Simulation summary

initially clean cubic TaN(100) after adsorption of 5.2 F atoms per nm², 0.77 nm² surface cell | r2SCAN+rVV10 (remark: r2SCAN+rVV10's magnetism here may be an artefact; the starting surface has a lower form) | initial-state mean Bader charge of the surface tantalum atoms that go on to bond 1 added F: 1.90 e | post-modification mean Bader charge of surface Ta bound to 1 added F: 2.39 e | average initial length of the Ta–N back bonds left unbroken by the modification, for surface Ta atoms that bond to 1 added F: 2.189 Å | d_bb(Ta–N), mean over intact back bonds, after modification, surface Ta bonded to 1 added F: 2.203 Å
F-covered Cu(111) at a coverage of 27.3 F atoms/nm², starting from the clean surface, 0.66 nm² surface cell | r2SCAN+rVV10 (remark: a rebuilt layer, which a real surface needn't reach) | initial-state mean Bader charge of the surface copper atoms that go on to bond 1 added F: 0.02 e | post-modification mean Bader charge of surface Cu bound to 1 added F: 0.21 e | initial mean bond distance to back-bonded Cu neighbors, intact bonds, for surface Cu that takes up 1 added F: 2.516 Å | average length of the unbroken Cu–Cu back bonds after surface modification, for surface Cu atoms with 1 added F attached: 2.563 Å
initially bare anatase TiO2(101), after adsorbing 7.8 HBr per nm², 1.16 nm² cell | r2SCAN+rVV10 (remark: a rebuilt layer, which a real surface needn't reach) | initial-state mean Bader charge of the surface oxygen atoms that go on to bond 1 added H: -1.04 e | post-modification mean Bader charge of surface O bound to 1 added H: -1.24 e | average initial length of the O–Ti back bonds left unbroken by the modification, for surface O atoms that bond to 1 added H: 1.829 Å | d_bb(O–Ti), mean over intact back bonds, after modification, surface O bonded to 1 added H: 1.965 Å
wurtzite ZnO(10-10) with 11.9 H/nm² adsorbed on the bare surface, 1.34 nm² surface cell | r2SCAN+rVV10 | initial-state mean Bader charge of the surface zinc atoms that go on to bond 1 added H: 1.24 e | post-modification mean Bader charge of surface Zn bound to 1 added H: 1.04 e | average initial length of the Zn–O back bonds left unbroken by the modification, for surface Zn atoms that bond to 1 added H: 1.888 Å | d_bb(Zn–O), mean over intact back bonds, after modification, surface Zn bonded to 1 added H: 2.050 Å
HF-dosed m-ZrO2(-111), initially clean, at an uptake of 3.0 HF nm⁻², 1.33 nm² surface cell | r2SCAN+rVV10 (remark: a rebuilt layer, which a real surface needn't reach) | initial-state mean Bader charge of the surface oxygen atoms that go on to bond 1 added H: -1.22 e | post-modification mean Bader charge of surface O bound to 1 added H: -1.28 e | average initial length of the O–Zr back bonds left unbroken by the modification, for surface O atoms that bond to 1 added H: 1.979 Å | d_bb(O–Zr), mean over intact back bonds, after modification, surface O bonded to 1 added H: 2.168 Å
initially bare Ni(111), after adsorbing 19.2 S per nm², 0.62 nm² cell | r2SCAN+rVV10 (remark: a rebuilt layer, which a real surface needn't reach; its electronic state is in doubt) | initial-state mean Bader charge of the surface nickel atoms that go on to bond 1 added S: 0.05 e | post-modification mean Bader charge of surface Ni bound to 1 added S: 0.08 e | initial mean bond distance to back-bonded Ni neighbors, intact bonds, for surface Ni that takes up 1 added S: 2.451 Å | average length of the unbroken Ni–Ni back bonds after surface modification, for surface Ni atoms with 1 added S attached: 2.453 Å
surface formed by adsorbing HCl on bare rutile SnO2(110) at an areal density of 7.0 nm⁻², 1.29 nm² surface cell | r2SCAN+rVV10 (remark: a rebuilt layer, which a real surface needn't reach; sensitive to the slab's thickness) | initial-state mean Bader charge of the surface tin atoms that go on to bond 1 added Cl: 2.54 e | post-modification mean Bader charge of surface Sn bound to 1 added Cl: 2.54 e | average initial length of the Sn–O back bonds left unbroken by the modification, for surface Sn atoms that bond to 1 added Cl: 2.055 Å | d_bb(Sn–O), mean over intact back bonds, after modification, surface Sn bonded to 1 added Cl: 2.069 Å
bare GaN(10-10) following fluorine adsorption, 6.1 × 10¹⁴ cm⁻² F added, 0.99 nm² surface cell | r2SCAN+rVV10 (remark: a rebuilt layer, which a real surface needn't reach) | mean Bader charge before the modification, lifted surface Ga bonded to 4 F of the added atoms: 1.55 e | mean q_Bader(Ga) after modification, lifted surface Ga bonded to 4 added F atoms: 2.00 e
initially bare MgO(100), after replacing 5.7 O per nm² by 2 Cl each, 1.41 nm² surface cell | r2SCAN+rVV10 (remark: a rebuilt layer, which a real surface needn't reach) | initial-state mean Bader charge of the surface magnesium atoms that go on to bond 1 added Cl: 1.74 e | post-modification mean Bader charge of surface Mg bound to 1 added Cl: 1.74 e | average initial length of the Mg–O back bonds left unbroken by the modification, for surface Mg atoms that bond to 1 added Cl: 2.101 Å | d_bb(Mg–O), mean over intact back bonds, after modification, surface Mg bonded to 1 added Cl: 2.081 Å
(0001) face of β-Si3N4, starting from 6.0 F nm⁻² and 6.0 NH nm⁻², following replacement of 4.0 N nm⁻² at a ratio of 3 F per N, 1.50 nm² surface cell | r2SCAN+rVV10 (remark: a rebuilt layer, which a real surface needn't reach) | initial-state mean Bader charge of the surface silicon atoms that go on to bond 1 added F: 3.24 e | post-modification mean Bader charge of surface Si bound to 1 added F: 3.28 e | average initial length of the Si–N back bonds left unbroken by the modification, for surface Si atoms that bond to 1 added F: 1.729 Å | d_bb(Si–N), mean over intact back bonds, after modification, surface Si bonded to 1 added F: 1.713 Å
α-cristobalite SiO2(101) with 4.9 single silanols per nm², after adsorbing 3.7 HF per nm², 1.63 nm² cell | r2SCAN+rVV10 | initial-state mean Bader charge of the surface oxygen atoms that go on to bond 1 added H: -1.45 e | post-modification mean Bader charge of surface O bound to 1 added H: -1.21 e
Si(100)-p(2×2) + 8.5 Br/nm², adsorbed on the bare buckled-dimer surface, 1.18 nm² surface cell | r2SCAN+rVV10 (remark: a rebuilt layer, which a real surface needn't reach) | mean Bader charge before the modification, lifted surface Si bonded to 3 Br of the added atoms: -0.36 e | mean q_Bader(Si) after modification, lifted surface Si bonded to 3 added Br atoms: 1.91 e
amorphous HfO2 with 6.7 OH per nm², after adsorbing 6.7 HCl per nm², 1.20 nm² cell | r2SCAN+rVV10 (remark: a rebuilt layer, which a real surface needn't reach; one patch of a glass that a learned potential made) | mean Bader charge before the modification, lifted surface O bonded to 1 H of the added atoms: -1.29 e | mean q_Bader(O) after modification, lifted surface O bonded to 1 added H atoms: -1.20 e
fluorinated α-Al2O3 (0001) surface with 15.3 bridging F/nm², after uptake of 1.5 HF/nm², 1.37 nm² surface cell | r2SCAN+rVV10 (remark: a rebuilt layer, which a real surface needn't reach) | mean Bader charge before the modification, lifted surface Al bonded to 1 F of the added atoms: 2.62 e | mean q_Bader(Al) after modification, lifted surface Al bonded to 1 added F atoms: 2.64 e | mean length of the intact back bonds to F, O before the modification (lifted surface Al bonded to 1 F of the added atoms): 1.798 Å | mean length of the intact back bonds to F, O after the modification (lifted surface Al bonded to 1 F of the added atoms): 1.811 Å
bare RuAl(110) following nitrogen adsorption, 8.0 × 10¹⁴ cm⁻² N added, 1.00 nm² surface cell | r2SCAN+rVV10 (remark: r2SCAN+rVV10's magnetism here may be an artefact; this coverage is unstable against its neighbours, or a lower structure was missed) | initial-state mean Bader charge of the surface aluminum atoms that go on to bond 2 added N: 1.72 e | post-modification mean Bader charge of surface Al bound to 2 added N: 2.30 e | average initial length of the Al–Ru back bonds left unbroken by the modification, for surface Al atoms that bond to 2 added N: 2.574 Å | d_bb(Al–Ru), mean over intact back bonds, after modification, surface Al bonded to 2 added N: 2.604 Å
TiN(111), with a full layer of O in the places of the next N, after adsorbing 6.5 Cl per nm², 0.93 nm² surface cell | r2SCAN+rVV10 (remark: a rebuilt layer, which a real surface needn't reach) | mean Bader charge before the modification, lifted surface Ti bonded to 1 Cl of the added atoms: 2.09 e | mean q_Bader(Ti) after modification, lifted surface Ti bonded to 1 added Cl atoms: 2.21 e | average length of the intact Ti–O back bonds before surface modification (lifted surface Ti bonded to 1 added Cl): 1.957 Å | mean intact Ti–O back-bond length after modification for a raised surface Ti atom bound to 1 added Cl: 1.838 Å